Calculated properties

We ran HSE06 on r²SCAN geometries on an In atom (bonded to 6 O; to 5 O without the defect; 3.58 Å from the defect) at interstitial H (charge +1; as a hydroxyl; nearest metals Ga at 2.5 Å, In at 2.6 Å, In at 2.6 Å, In at 2.8 Å and Zn at 3.2 Å) in amorphous In-Ga-Zn oxide (In:Ga:Zn = 2:3:1) (remark: such values missed their lab check, which had only other elements; a learned potential made the glass; includes a lasting rearrangement of the glass) and found that its quadrupole coupling constant C_Q of ¹¹⁵In is 259 MHz. We ran LAK on r²SCAN+rVV10 geometries on S-site-doped 2H-MoS2 (P63/mmc) with an atomic ratio F/(S + F) of 1% (3.7×10²⁰ cm⁻³) (bulk layered material, dopants in the neutral charge state, periodically repeated, pristine-host r2SCAN+rVV10 cell, Cs (m) point symmetry at the dopant site, without SOC) (remark: not checked against measurements; another form is close in energy, and other methods may prefer it) and found that its ΔE on doping (lowest sublevel of the split CB edge, majority spin) is -0.011 eV, its fraction of the majority-spin conduction-band-edge spectral weight in the lowest of its split levels is 88 %, its dopant-induced energy shift of the second-lowest level arising from conduction-band-edge splitting in the majority-spin channel is 0.193 eV and its majority-spin spectral weight of the second-lowest level of the split bottom of the conduction band is 8 %. When Zn diffusion along the (11-22)[1-100] symmetric tilt grain boundary in hcp Ru is calculated with GGA-PBEsol (remark: the same calculation in r2SCAN missed its lab check), the Q = E_f + Em along [1-100] (E_f = 0 if no defect must form) is 4.27 eV, the Q = E_f + Em along [11-2-3] (E_f = 0 if no defect must form) is 3.75 eV, the change in diffusion activation energy from bulk to boundary (direction of lowest activation energy) is -1.24 eV and the Qgb − Qv + E_seg (minimum over directions, E_seg < 0 for segregation) is -1.59 eV. We ran r²SCAN on HSE06 geometries on an indium dopant on a hafnium site next to a zirconium dopant on a hafnium site (In_Hf–Zr_Hf) in monoclinic hafnium oxide (charge 0, spin 1/2, about C1 symmetry, nucleus: Hf with 7 O at 2.07 to 2.18 Å, 2.07 Å from the atom with the most spin) and found that its net spin within the atom's Voronoi cell is -0.016 electrons. We ran HSE06 on r²SCAN geometries on a Zn atom (neighbours O at 1.97, 1.99 and 2.03 Å; nearest metal Zn at 2.54 Å; 4.5 Å from the defect) with the most spin in its sphere at an O vacancy holding one H (charge 0; as H on metal; the missing O was bonded to 2 Ga and 1 Zn; nearest metals Ga at 1.9 Å, Ga at 2.1 Å, Zn at 2.5 Å, Zn at 2.8 Å and Zn at 2.8 Å) in amorphous Ga-Zn mixed oxide with a molar Ga-to-Zn ratio of 1:5 (remark: a learned potential made the glass; it may ionize in a larger cell; this form is never the stable one in HSE06) and found that its Ns↑ − Ns↓ in the atom's PAW sphere is 0.095 electrons, its p-orbital spin population in the atom's PAW sphere is 0.061 electrons and its local d spin magnetization in the PAW sphere is 0.008 electrons. We ran r²SCAN on an In atom (neighbours O at 2.01, 2.07, 2.10 and 2.11 Å; nearest metal Zn at 3.02 Å; 4.81 Å from the defect) at an O vacancy holding one H (charge 0; as H on metal; the missing O was bonded to 2 In and 2 Zn; nearest metals Zn at 1.8 Å, Zn at 2.0 Å, Ga at 3.3 Å, In at 3.3 Å and In at 3.4 Å) in InGaZnO4 (amorphous, low density, 5.24 g/cm³) (remark: a learned potential made the glass; it may ionize in a larger cell; this form is never the stable one in HSE06) and found that its Ns↑ − Ns↓ in the atom's PAW sphere is 0.002 electrons, its p-orbital spin population in the atom's PAW sphere is 0.000 electrons and its local d spin magnetization in the PAW sphere is 0.000 electrons. We ran r²SCAN with semicore states on an O atom (bonded to 3 Ga at 1.89 to 1.97 Å) in amorphous Ga-Zn mixed oxide with a molar Ga-to-Zn ratio of 5:1 (quenched structure 5, no defects) (remark: such values missed their lab check; a learned potential made the glass) and found that its ¹⁷O NMR quadrupolar coupling parameter C_Q is 5.59 MHz. We ran r²SCAN on an O atom (bonded to 4 In; 2.89 Å from the defect) at interstitial H (charge -1; as H on metal; nearest metals In at 1.9 Å, In at 1.9 Å, In at 2.5 Å, In at 3.1 Å and In at 3.4 Å) in amorphous In-Zn mixed oxide with a molar In-to-Zn ratio of 2:1 (remark: not checked against measurements; a learned potential made the glass; the structure isn't a minimum in HSE06; usually not the lowest form at this charge; includes a lasting rearrangement of the glass; without the cell's charged background, about 0.2 eV higher per unit of positive charge; with the core hole its sign may differ) and found that its O 1s binding energy shift in the initial-state approximation, relative to the O mean in the pristine film is 0.01 eV and its initial-state contribution to the O 1s binding energy shift, referenced to the same atom with no defect present is -0.13 eV. When a surface O atom (bonded to 2 Ga, and to C of the adsorbate; 0.1 Å above the adsorbate-free surface's top heavy atom) beside intact adsorbed Mo(CO)6 on clean (010) surface of β-Ga2O3 (adsorbed at an areal density of 0.73/nm²) is calculated with r²SCAN ΔSCF on r²SCAN+rVV10 geometries (remark: its lab check passed, but had no case like this; the surface is metastable, as it has a lower form), the O 1s binding energy (referenced to the vacuum level of the adsorbate-free surface, calibrated to one measured line) is 538.34 eV, the ΔBE(O 1s) vs. the substrate peak is 1.99 eV, the O 1s XPS shift due to initial-state effects, measured from the substrate's own peak is 2.07 eV and the O 1s XPS shift due to final-state effects, measured from the substrate's own peak is -0.08 eV. We ran r²SCAN on a vacant sulfur site next to a vacant tungsten site (Va_S–Va_W) in tungstenite (tungsten disulfide) (space group No. 194) (2H polytype, experimental lattice constants, charge state -2) (remark: the ground state's spin is unsure) and found that its Bader charge on a single S atom at 3.9 Å from the defect centre is -0.67 e, its avg. Bader charge (2 S sites, 4.0 Å from defect center) is -0.72 e and its avg. Bader charge (2 W sites, 4.0 Å from defect center) is 1.47 e. We ran G0W0@ωB97X-D3(BJ)//ωB97X-D3(BJ) on gaseous HfCl2 (name: hafnium dichloride) (remark: not checked against measurements) and found that its BE of occupied level 1 (levels counted from the highest, degeneracies grouped) is 7.9 eV, its BE of occupied level 2 (levels counted from the highest, degeneracies grouped) is 12.2 eV, its BE of occupied level 3 (levels counted from the highest, degeneracies grouped) is 12.3 eV, its BE of occupied level 4 (levels counted from the highest, degeneracies grouped) is 12.6 eV, its BE of occupied level 5 (levels counted from the highest, degeneracies grouped) is 14.1 eV and its BE of occupied level 6 (levels counted from the highest, degeneracies grouped) is 24.4 eV. We ran rev-vdW-DF2 on a single H-for-Ni substitution (site depth 0.7 Å) in Ni-terminated δ-Ni2Si(100) (axis setting b < a < c, H sits beside the vacancy centre, formation of the vacancy included) and found that its H height above the topmost atoms of the clean surface is 0.76 Å, its distance of H from the ideal lattice position is 2.08 Å, its nearest H–Ni separation is 1.62 Å, its nearest H–Si separation is 1.71 Å, its net charge on hydrogen (Bader partitioning) is -0.45 e and its maximum host-atom displacement is 0.29 Å. When a Ga atom (bonded to 5 O; 3.32 Å from the defect) at an O vacancy holding one H (charge -1; as H on metal; the missing O was bonded to 2 In and 1 Ga; nearest metals Ga at 1.7 Å, In at 1.8 Å, In at 2.2 Å, Ga at 3.1 Å and Ga at 3.4 Å) in a-InGaZnO (In:Ga:Zn = 3:2:1) is calculated with r²SCAN (remark: not checked against measurements; a learned potential made the glass; it may ionize in a larger cell; metals trap two of the electrons, and in HSE06 such forms are almost never as stable as charge +1; without the cell's charged background, about 0.2 eV higher per unit of positive charge; with the core hole its sign may differ), the Ga 1s binding energy shift in the initial-state approximation, relative to the Ga mean in the pristine film is 0.07 eV and the initial-state contribution to the Ga 1s binding energy shift, referenced to the same atom with no defect present is -0.05 eV. When the loss of one H atom from adsorbed HCOOH to the Mo(110) surface, leaving HCOO* and H*, at a C6H6 precoverage of 1.7 per nm² (1.75 nm² surface supercell) is calculated with optB88-vdW//rev-vdW-DF2 (remark: the same calculation in rev-vdW-DF2 missed its lab check on clean surfaces' barriers; the clean surface's cell may differ in width), the ΔETS relative to the clean surface (gas-phase reference for both) is -0.09 eV. When an In atom (bonded to 4 O; to 5 O without the defect; 2.49 Å from the defect) at interstitial H (charge +1; as a hydroxyl; nearest metals In at 2.5 Å, Ga at 2.6 Å, Zn at 2.6 Å, In at 2.6 Å and In at 2.7 Å) in a-InGaZnO (In:Ga:Zn = 3:1:1) is calculated with r²SCAN (remark: such values missed their lab check, which had only other elements; a learned potential made the glass), the quadrupole coupling constant C_Q of ¹¹⁵In is -330 MHz and the EFG tensor asymmetry is 0.56. We ran DD-PBE0 + transition-state theory with r²SCAN prefactors on O interstitial in amorphous In-Ga-Zn-O (In:Ga:Zn = 1:2:1) (average over sites) (remark: a learned potential made the glass; not checked against measurements; it may sooner change its charge at most sites; a lower hop is often missed) and found that its log10 of the lowest-barrier hop rate per second, charge 0, O-O bond passing to another pair of O, at 100 °C is -8.9, its log10 of the lowest-barrier hop rate per second, charge 0, O-O bond passing to another pair of O, at 250 °C is -2.6 and its log10 of the lowest-barrier hop rate per second, charge 0, O-O bond passing to another pair of O, at 400 °C is 0.9.